First-principles data

At the r2SCAN level, orthorhombic UPa2NaO8 in F222 shows an electron mass (along b) of 6.8 m_e and an electron mass (along a) of 9.9 m_e.

At the r2SCAN+rVV10 level, hexagonal Cs3TeSe in P-6 shows an electron mass (along c) of 0.14 m_e.

At the r2SCAN+rVV10 level, C5H6O4 in P-1 shows an electron mass (at 19° from a) of 1.7 m_e, an electron mass (at 18° from [1−1−1]) of 7.9 m_e and an electron mass (at 11° from [11−1]) of 13 m_e.

At the r2SCAN+rVV10 level, Sr2OTe in P4/nmm shows an electron mass (in the ab plane) of 0.27 m_e and an electron mass (along c) of 1.1 m_e.

According to r2SCAN+rVV10, RbCuIrCl6 in C2 has an electron mass (at 9° from [101]) of 15 m_e, an electron mass (along b) of 17 m_e and an electron mass (at 17° from [10−1]) of 50 m_e.

At the r2SCAN+rVV10 level, Tl2SnAs2S6 in P-3 shows an electron mass (in the ab plane) of 0.33 m_e and an electron mass (along c) of 0.59 m_e.

According to r2SCAN, trigonal SrZrAs2O8 in P-3m1 has an electron mass (in the ab plane) of 0.54 m_e and an electron mass (along c) of 3.5 m_e.

At the r2SCAN level, trigonal V2PdSrO8 in P-3m1 shows an electron mass (in the ab plane) of 9.0 m_e and an electron mass (along c) of 15 m_e.

According to r2SCAN+rVV10, monoclinic C4H9CdCl3N2O in P21/c has an electron mass (at 5° from c) of 0.64 m_e, an electron mass (along b) of 0.90 m_e and an electron mass (at 5° from the normal to the bc plane) of 1.6 m_e.

According to r2SCAN, orthorhombic GaZnON in Pca21 has an electron mass (along c) of 0.19 m_e, an electron mass (along a) of 0.20 m_e and an electron mass (along b) of 0.21 m_e.

At the r2SCAN+rVV10 level, triclinic C12H11F3N6 in P-1 shows an electron mass (at 7° from c) of 5.9 m_e and an electron mass (at 8° from a) of 46 m_e.

At the r2SCAN level, orthorhombic WCaON2 in Pmc21 shows an electron mass (along a) of 0.94 m_e, an electron mass (along c) of 1.5 m_e and an electron mass (along b) of 46 m_e.

At the r2SCAN+rVV10 level, triclinic ordered BaSe1.5S0.5 in P1 shows an electron mass (along b) of 0.089 m_e, an electron mass (at 19° from the normal to the bc plane) of 7.8 m_e and an electron mass (at 3° from the normal to the ab plane) of 13 m_e.

At the r2SCAN+U level, triclinic KMo2P4O14 in P-1 shows an electron mass (along a) of 2.6 m_e.

At the r2SCAN level, rhombohedral LaInO3 (lanthanum indate) in R-3c shows an electron mass (in the ab plane) of 0.60 m_e and an electron mass (along c) of 0.41 m_e.

According to r2SCAN+rVV10, monoclinic Pa2CaSe6 in C2/m has an electron mass (along b) of 9.4 m_e, an electron mass (at 11° from a) of 12 m_e and an electron mass (at 11° from the normal to the ab plane) of 25 m_e.

According to r2SCAN, triclinic W2CuBiO8 in P-1 has an electron mass (at 26° from a) of 1.1 m_e, an electron mass (at 21° from c) of 1.3 m_e and an electron mass (at 34° from the normal to the ac plane) of 3.4 m_e.

According to r2SCAN+rVV10, orthorhombic Ba2Si2Te5 in Pna21 has an electron mass (along c) of 0.32 m_e, an electron mass (along a) of 0.70 m_e and an electron mass (along b) of 1.7 m_e.

At the r2SCAN level, monoclinic K2Cr4O13 (potassium tetrachromate) in Pc shows an electron mass (along c) of 9.7 m_e and an electron mass (along b) of 12 m_e.

According to r2SCAN+rVV10, K3U2VTe6 in C2/m has an electron mass (along b) of 2.0 m_e and an electron mass (at 3° from a) of 7.6 m_e.

According to r2SCAN, tetragonal TiPdO4 in I41md has an electron mass (in the ab plane) of 1.1 m_e and an electron mass (along c) of 0.92 m_e.

According to r2SCAN+rVV10, triclinic C14H11N3O5 in P-1 has an electron mass (at 14° from [110]) of 3.8 m_e and an electron mass (at 18° from [1−10]) of 14 m_e.

According to r2SCAN+rVV10, triclinic C15H10ClN3O5 in P-1 has an electron mass (along a) of 2.9 m_e and an electron mass (at 10° from [01−1]) of 43 m_e.

At the r2SCAN level, monoclinic CsAsIF3 in C2/m shows an electron mass (at 10° from c) of 0.72 m_e, an electron mass (along b) of 0.92 m_e and an electron mass (at 10° from the normal to the bc plane) of 4.2 m_e.

According to r2SCAN, dellaite (Ca6Si3O13H2) has an electron mass (at 10° from c) of 0.53 m_e, an electron mass (at 16° from b) of 0.55 m_e and an electron mass (at 18° from the normal to the bc plane) of 0.57 m_e.

At the r2SCAN level, monoclinic Be2Ge2AsP3 in C2 shows an electron mass (at 9° from c) of 0.31 m_e, an electron mass (along b) of 0.36 m_e and an electron mass (at 9° from the normal to the bc plane) of 0.92 m_e.

According to r2SCAN+rVV10, triclinic C19H12N2O2S in P-1 has an electron mass (along [101]) of 2.4 m_e, an electron mass (at 17° from [110]) of 27 m_e and an electron mass (at 20° from [1−1−1]) of 41 m_e.

At the r2SCAN level, trigonal MgBa2F6 in P-3m1 shows an electron mass (in the ab plane) of 1.0 m_e and an electron mass (along c) of 0.96 m_e.

According to r2SCAN, orthorhombic PtPb2O4 in Pbam has an electron mass (along c) of 0.22 m_e, an electron mass (along a) of 0.49 m_e and an electron mass (along b) of 0.51 m_e.

At the r2SCAN+rVV10 level, orthorhombic HoCl2F in Immm shows an electron mass (along a) of 0.43 m_e, an electron mass (along c) of 0.79 m_e and an electron mass (along b) of 2.9 m_e.

According to r2SCAN, trigonal Ac2H2TeS in P-3m1 has an electron mass (in the ab plane) of 0.33 m_e and an electron mass (along c) of 0.50 m_e.

At the r2SCAN level, monoclinic PuRb2O2F4 in C2/m shows an electron mass (along b) of 22 m_e.